According to r²SCAN, Hg₂(CN₂)Cl₂ (space group P2₁/c) has a hole mass (at 15° from [10−1]) of 1.1 m_e, a hole mass (along b) of 1.2 m_e and a hole mass (at 15° from [101]) of 2.8 m_e.